Calculated properties

Ti4GaPb2C2 [P6_3/mmc, No. 194]
functional: r2SCAN meta-GGA
net magnetization: 0.0 μB/atom